According to r2SCAN+rVV10, Bi2MnTe4 (manganese bismuth telluride) (space group No. 166) has a gap slope with pressure of -165 meV/GPa, a computed gap slope with log volume of 5.13 eV, a computed least direct gap slope with log volume of 3.46 eV, a log moment slope with log volume of 0.09 and a hydrostatic bulk modulus of 31.1 GPa.
At the r2SCAN level, Gd6O12W (space group No. 148) shows a gap slope with pressure of -18.7 meV/GPa, a computed gap slope with log volume of 2.82 eV, a computed least direct gap slope with log volume of 2.84 eV, a log moment slope with log volume of 0.02 and a hydrostatic bulk modulus of 150 GPa.
According to r2SCAN+U, melilite-type Ba2FeGe2O7 has a gap slope with pressure of -4.0 meV/GPa, a computed gap slope with log volume of 0.32 eV, a computed least direct gap slope with log volume of 0.27 eV, a log moment slope with log volume of 0.02 and a hydrostatic bulk modulus of 80.2 GPa.
At the r2SCAN+rVV10 level, B2Bi2O7Sr (space group No. 176) shows a gap slope with pressure of 24.1 meV/GPa, a computed gap slope with log volume of -1.98 eV, a computed least direct gap slope with log volume of -1.93 eV and a hydrostatic bulk modulus of 82.2 GPa.
According to r2SCAN+rVV10, AsMgPSn (space group No. 24) has a gap slope with pressure of 85.3 meV/GPa, a computed gap slope with log volume of -5.06 eV, a computed least direct gap slope with log volume of -5.06 eV and a hydrostatic bulk modulus of 59.3 GPa.
According to r2SCAN, B4TbW (space group No. 55) (remark: 4f levels left out) has a gap slope with pressure of -6.0 meV/GPa, a computed gap slope with log volume of 1.39 eV, a computed least direct gap slope with log volume of 0.59 eV and a hydrostatic bulk modulus of 230 GPa.
At the r2SCAN level, Ba7Cl2F12 (space group No. 174) shows a gap slope with pressure of 19.2 meV/GPa, a computed gap slope with log volume of -1.12 eV, a computed least direct gap slope with log volume of -1.12 eV and a hydrostatic bulk modulus of 58.2 GPa.
At the r2SCAN level, MgCd2O3 (space group Cmc21) shows a gap slope with pressure of 17.7 meV/GPa, a computed gap slope with log volume of -1.92 eV, a computed least direct gap slope with log volume of -1.92 eV and a hydrostatic bulk modulus of 109 GPa.
At the r2SCAN+rVV10 level, C8H4Br6 (space group No. 15) shows a gap slope with pressure of -142 meV/GPa, a computed gap slope with log volume of 1.70 eV, a computed least direct gap slope with log volume of 1.61 eV and a hydrostatic bulk modulus of 12.0 GPa.
According to r2SCAN+rVV10, Sr2CaAs2 (space group Ibam) has a gap slope with pressure of 62.8 meV/GPa, a computed gap slope with log volume of -2.39 eV, a computed least direct gap slope with log volume of 2.29 eV and a hydrostatic bulk modulus of 38.1 GPa.
According to r2SCAN, B3FO7Sn3 (space group No. 33) has a gap slope with pressure of -192 meV/GPa, a computed gap slope with log volume of 5.01 eV, a computed least direct gap slope with log volume of 5.09 eV and a hydrostatic bulk modulus of 26.1 GPa.
According to r2SCAN+rVV10, C8H5F (space group P21) has a gap slope with pressure of -198 meV/GPa, a computed gap slope with log volume of 1.99 eV, a computed least direct gap slope with log volume of 0.98 eV and a hydrostatic bulk modulus of 10.0 GPa.
At the r2SCAN+rVV10 level, C22H18CuN2O18Yb2 (space group No. 2) shows a gap slope with pressure of -34.2 meV/GPa, a computed gap slope with log volume of 0.67 eV, a computed least direct gap slope with log volume of 0.70 eV and a hydrostatic bulk modulus of 19.7 GPa.
At the r2SCAN level, Bi2Mg4O9 (space group No. 165) shows a gap slope with pressure of 31.8 meV/GPa, a computed gap slope with log volume of -4.46 eV, a computed least direct gap slope with log volume of -4.40 eV and a hydrostatic bulk modulus of 140 GPa.
At the r2SCAN level, BaSn2F6 (space group C2/c) shows a gap slope with pressure of -45.6 meV/GPa, a computed gap slope with log volume of 1.13 eV, a computed least direct gap slope with log volume of 1.13 eV and a hydrostatic bulk modulus of 24.7 GPa.
At the r2SCAN level, MgRhF6 (space group R-3) shows a gap slope with pressure of -1.5 meV/GPa, a computed gap slope with log volume of 0.04 eV, a computed least direct gap slope with log volume of 0.34 eV, a log moment slope with log volume of 0.02 and a hydrostatic bulk modulus of 29.1 GPa.
At the r2SCAN level, Be2SiO4 (beryllium silicate) (space group No. 148) shows a gap slope with pressure of 30.0 meV/GPa, a computed gap slope with log volume of -5.72 eV, a computed least direct gap slope with log volume of -5.66 eV and a hydrostatic bulk modulus of 191 GPa. In experiments on it, the bulk modulus is 201 GPa (phenakite, high-pressure diffraction).
According to r2SCAN, Ge3O25P6Si2 (space group No. 163) has a gap slope with pressure of 97.8 meV/GPa, a computed gap slope with log volume of -7.69 eV, a computed least direct gap slope with log volume of -7.69 eV and a hydrostatic bulk modulus of 78.7 GPa.
According to r2SCAN, ZrSe2 (zirconium diselenide) (space group No. 11) has a gap slope with pressure of -51.3 meV/GPa, a computed gap slope with log volume of 3.33 eV, a computed least direct gap slope with log volume of 3.21 eV and a hydrostatic bulk modulus of 65.0 GPa.
At the r2SCAN level, BaO8SeV2 (space group No. 62) shows a gap slope with pressure of 2.9 meV/GPa, a computed gap slope with log volume of -0.13 eV, a computed least direct gap slope with log volume of -0.62 eV and a hydrostatic bulk modulus of 44.2 GPa.
At the r2SCAN level, calcium sulfite hemihydrate (Ca2(SO3)2·H2O) shows a gap slope with pressure of 14.5 meV/GPa, a computed gap slope with log volume of -0.80 eV, a computed least direct gap slope with log volume of -0.96 eV and a hydrostatic bulk modulus of 55.1 GPa.
At the r2SCAN level, Ba2F18Mg7 (space group No. 2) shows a gap slope with pressure of 85.4 meV/GPa, a computed gap slope with log volume of -6.66 eV, a computed least direct gap slope with log volume of -6.41 eV and a hydrostatic bulk modulus of 78.0 GPa.
According to r2SCAN, Ba2Cu3O5 (space group No. 65) has a gap slope with pressure of 3.4 meV/GPa, a computed gap slope with log volume of -0.34 eV, a computed least direct gap slope with log volume of -0.56 eV, a log moment slope with log volume of 0.11 and a hydrostatic bulk modulus of 98.4 GPa.
At the r2SCAN+rVV10 level, Ba6TeSe5 (space group C2/m) shows a gap slope with pressure of -45.3 meV/GPa, a computed gap slope with log volume of 1.76 eV, a computed least direct gap slope with log volume of 2.00 eV and a hydrostatic bulk modulus of 38.9 GPa.
At the r2SCAN+rVV10 level, C30H22N8O2 (space group No. 2) shows a gap slope with pressure of -71.3 meV/GPa, a computed gap slope with log volume of 0.83 eV, a computed least direct gap slope with log volume of 1.29 eV and a hydrostatic bulk modulus of 11.7 GPa.
At the r2SCAN level, GeO6Ti2 (space group No. 72) shows a gap slope with pressure of 174 meV/GPa, a computed gap slope with log volume of -1.01 eV, a computed least direct gap slope with log volume of -1.30 eV and a hydrostatic bulk modulus of 5.8 GPa.
According to r2SCAN, YZnAsO (space group R-3m) has a gap slope with pressure of 14.9 meV/GPa, a computed gap slope with log volume of -1.47 eV, a computed least direct gap slope with log volume of -1.66 eV and a hydrostatic bulk modulus of 98.5 GPa.
At the r2SCAN+rVV10 level, Li2Se3Sn (space group No. 9) shows a gap slope with pressure of 56.3 meV/GPa, a computed gap slope with log volume of -1.68 eV, a computed least direct gap slope with log volume of -1.68 eV and a hydrostatic bulk modulus of 29.8 GPa.
According to r2SCAN+rVV10, C4H10ClNO (space group No. 2) has a gap slope with pressure of 49.8 meV/GPa, a computed gap slope with log volume of -0.62 eV, a computed least direct gap slope with log volume of -0.49 eV and a hydrostatic bulk modulus of 12.5 GPa.
According to r2SCAN, F6Na2Nb (space group No. 136) has a gap slope with pressure of -3.9 meV/GPa, a computed gap slope with log volume of 0.16 eV, a computed least direct gap slope with log volume of 0.16 eV, a log moment slope with log volume of 0.03 and a hydrostatic bulk modulus of 40.7 GPa.
At the r2SCAN level, AsBaMn2P (space group No. 107) shows a gap slope with pressure of -48.8 meV/GPa, a computed gap slope with log volume of 2.55 eV, a computed least direct gap slope with log volume of 1.88 eV, a log moment slope with log volume of 0.38 and a hydrostatic bulk modulus of 52.2 GPa.
At the r2SCAN+rVV10 level, C10H4Cl8N2Zn (space group No. 102) shows a gap slope with pressure of -97.0 meV/GPa, a computed gap slope with log volume of 1.26 eV, a computed least direct gap slope with log volume of 0.78 eV and a hydrostatic bulk modulus of 13.0 GPa.